First-principles data

* tetragonal Si5C3Ge2 (I-4m2), +1.2% [001] uniaxial strain: DFT (PBEsol) lattice constant a 3.294 Å, lattice constant c 25.46 Å, density 3.868 g/cm³, mean distance to the nearest neighbour 2.014 Å, shortest distance from C to its first shell of neighbours 1.927 Å, longest distance from C to its first shell of neighbours 1.948 Å
* Au3Bi2 (P-3m1): DFT (PBE) (remark: doubtful) lattice constant a 4.572 Å, lattice constant c 6.949 Å
* rhombohedral Ga4InAsSb4 (R3m), (0001) plane strained biaxially by +2%: DFT (PBEsol) lattice constant a 4.406 Å, lattice constant c 52.49 Å, density 5.396 g/cm³, mean distance to the nearest neighbour 2.643 Å, shortest distance from As to its first shell of neighbours 2.626 Å, longest distance from As to its first shell of neighbours 2.635 Å
* monoclinic NaRbH4N2 (Pm), at 3 GPa: DFT-LDA lattice constant a 4.510 Å, lattice constant b 3.448 Å, lattice constant c 5.703 Å, density 2.690 g/cm³, mean distance to the nearest neighbour 1.395 Å, mean distance from the Rb site to its 12 nearest neighbours 2.770 Å
* hexagonal Co6MoNb (P-6m2): DFT (PBE) lattice constant a 5.139 Å, lattice constant c 4.123 Å, density 9.555 g/cm³, mean distance to the nearest neighbour 2.496 Å
* hexagonal Sn3Al9CrSi5 (P-62m): DFT (PBE) lattice constant a 6.890 Å, lattice constant c 7.966 Å
* CuCdVF6 (P-31c): PBE+U lattice constant a 5.444 Å, lattice constant c 9.728 Å
* tetragonal Al4CuRu (I422), +0.5% [110] uniaxial strain: DFT (PBE) lattice constant a 6.009 Å, lattice constant c 5.166 Å, density 4.853 g/cm³, mean distance to the nearest neighbour 2.570 Å, shortest distance from Cu to its first shell of neighbours 2.567 Å, longest distance from Cu to its first shell of neighbours 2.583 Å
* TaNb4P5 (P-6m2), +1% biaxial strain in the (0001) plane: DFT (PBEsol) lattice constant a 3.320 Å, lattice constant c 16.48 Å, density 7.464 g/cm³, mean distance to the nearest neighbour 2.527 Å, shortest distance from Nb to its first shell of neighbours 2.526 Å, longest distance from Nb to its first shell of neighbours 2.529 Å
* rhombohedral ZnCdO2 (R3m), at 2 GPa: DFT (PBEsol) lattice constant a 3.343 Å, lattice constant c 16.97 Å, density 6.363 g/cm³, mean distance to the nearest neighbour 2.007 Å, shortest distance from O to its first shell of neighbours 1.928 Å, longest distance from O to its first shell of neighbours 2.179 Å
* NiAs-type TiAs (P63/mmc), +0.8% biaxial strain in the (0001) plane: DFT (PBEsol) lattice constant a 3.641 Å, lattice constant c 6.018 Å, density 5.903 g/cm³, mean distance to the nearest neighbour 2.585 Å, shortest distance from As to its first shell of neighbours 2.585 Å, longest distance from As to its first shell of neighbours 2.585 Å; vs experiment: unstrained TiAs (β, NiAs type, P63/mmc): a = 3.64, c = 6.15 Å
* orthorhombic ScCsSeTe (Pmm2): DFT (PBE) lattice constant a 4.412 Å, lattice constant b 4.712 Å, lattice constant c 8.536 Å, density 3.597 g/cm³, mean distance to the nearest neighbour 2.885 Å
* hexagonal SbVP2Cl2 (P-6m2): PBE+D3(BJ) lattice constant a 3.532 Å, lattice constant c 12.07 Å, density 3.890 g/cm³, mean distance to the nearest neighbour 2.587 Å
* tetragonal Ni12Fe3Mn (P4/mmm), (001) plane strained biaxially by -0.8%: DFT (PBEsol) lattice constant a 3.468 Å, lattice constant c 14.10 Å, density 9.081 g/cm³, mean distance to the nearest neighbour 2.451 Å, shortest distance from Ni to its first shell of neighbours 2.450 Å, longest distance from Ni to its first shell of neighbours 2.497 Å
* trigonal W3Ti2HfN6 (P3m1), (0001) plane strained biaxially by -1%: r2SCAN meta-GGA lattice constant a 2.861 Å, lattice constant c 17.06 Å, density 12.49 g/cm³, mean distance to the nearest neighbour 2.165 Å, shortest distance from W to its first shell of neighbours 2.180 Å, longest distance from W to its first shell of neighbours 2.204 Å
* InVSe4 (P21/c): DFT (PBEsol) lattice constant a 6.267 Å, lattice constant b 6.345 Å, lattice constant c 6.361 Å, density 6.328 g/cm³, mean distance to the nearest neighbour 2.507 Å, β of the conventional cell 91.80 °
* hexagonal VWSe2Te2 (P-6m2), ferromagnetic (0001) planes stacked antiferromagnetically: rev-vdW-DF2 lattice constant a 3.438 Å, lattice constant c 13.19 Å, density 7.968 g/cm³, mean distance to the nearest neighbour 2.623 Å
* rhombohedral CoIr3Rb6O12 (R-3): PBE+U lattice constant a 11.42 Å, lattice constant c 10.49 Å
* hexagonal AlB3N4 (P-6m2): PBE+D3(BJ) lattice constant a 2.710 Å, lattice constant c 13.41 Å, density 2.248 g/cm³, mean distance to the nearest neighbour 1.564 Å
* Pb2CO3Br2 (P4/mbm): r2SCAN meta-GGA lattice constant a 8.367 Å, lattice constant c 9.148 Å, density 6.578 g/cm³, mean distance to the nearest neighbour 2.029 Å, shortest distance from Br to its first shell of neighbours 3.143 Å, longest distance from Br to its first shell of neighbours 4.017 Å; vs experiment: a = 8.36, c = 9.08 Å (phosgenite type); Pb2CO3Br2 (phase not stated): density 6.55 g/cm³ (single crystal, 288 K, synthetic tetragonal crystals, specific gravity)
* orthorhombic Cr6B2Sn5 (Amm2): DFT (PBE) lattice constant a 5.441 Å, lattice constant b 11.61 Å, lattice constant c 6.684 Å
* α-GaPO4, (0001) plane strained biaxially by +2.4%: DFT (PBE) lattice constant a 5.130 Å, lattice constant c 11.12 Å, density 3.239 g/cm³, mean distance to the nearest neighbour 1.597 Å, shortest distance from P to its first shell of neighbours 1.547 Å, longest distance from P to its first shell of neighbours 1.548 Å; vs experiment: unstrained GaPO4 (trigonal, P3121): density 3.567 g/cm³; unstrained GaPO4 (α-quartz homeotype, P3121): a = 4.901, c = 11.048 Å (single crystal, 298 K)
* hexagonal Ga3Pd2FeHf3 (P-6): DFT (PBE) lattice constant a 7.241 Å, lattice constant c 3.304 Å
* rhombohedral Sn6Ge3Si (R3m), (0001) plane strained biaxially by -0.8%: DFT (PBE) lattice constant a 4.398 Å, lattice constant c 55.01 Å, density 5.181 g/cm³, mean distance to the nearest neighbour 2.674 Å, shortest distance from Sn to its first shell of neighbours 2.620 Å, longest distance from Sn to its first shell of neighbours 2.871 Å
* orthorhombic Si3C2Ge (Cmc2_1), at 16 GPa: DFT (PBEsol) lattice constant a 2.938 Å, lattice constant b 19.67 Å, lattice constant c 4.944 Å, density 4.206 g/cm³, mean distance to the nearest neighbour 1.924 Å, shortest distance from C to its first shell of neighbours 1.824 Å
* tetragonal Cu5FBr4 (I4/mmm), at 6 GPa: r2SCAN meta-GGA lattice constant a 8.293 Å, density 6.342 g/cm³, mean distance to the nearest neighbour 2.306 Å, longest distance from Br to its first shell of neighbours 2.608 Å, change in volume -8.962 %
* WMo2C3 (P-6m2), -2% uniaxial strain along [1-100]: r2SCAN meta-GGA lattice constant a 2.876 Å, lattice constant c 8.506 Å, density 11.08 g/cm³, mean distance to the nearest neighbour 2.181 Å, shortest distance from C to its first shell of neighbours 2.180 Å, longest distance from C to its first shell of neighbours 2.199 Å
* Li4BaN2 (I41/amd), +0.5% biaxial strain in the (110) plane: DFT (PBEsol) lattice constant a 3.834 Å, lattice constant c 28.17 Å, density 3.098 g/cm³, mean distance to the nearest neighbour 2.097 Å, shortest distance from Li to its first shell of neighbours 1.921 Å, longest distance from Li to its first shell of neighbours 2.259 Å
* tetragonal Sn2Si3Ge5 (I-4m2): DFT (PBEsol) lattice constant a 4.065 Å, lattice constant c 28.92 Å, density 4.758 g/cm³, mean distance to the nearest neighbour 2.462 Å
* orthorhombic GeSi2C2Sn (Imm2), +0.5% [010] uniaxial strain: DFT (PBEsol) lattice constant a 3.107 Å, lattice constant b 11.46 Å, lattice constant c 4.975 Å, density 5.090 g/cm³, mean distance to the nearest neighbour 2.045 Å, shortest distance from Ge to its first shell of neighbours 2.461 Å
* triclinic InScSiGeO7 (P1): DFT (PBE) lattice constant a 4.872 Å, lattice constant b 5.505 Å, lattice constant c 5.509 Å, density 4.456 g/cm³, mean distance to the nearest neighbour 1.769 Å
* Bi3SbTe6, two-dimensional structure: DFT (PBEsol) lattice constant a 4.307 Å, lattice constant b 7.478 Å, mean distance to the nearest neighbour 3.037 Å, height between the outermost atoms 7.483 Å, shortest distance from Bi to its first shell of neighbours 3.021 Å, longest distance from Bi to its first shell of neighbours 3.238 Å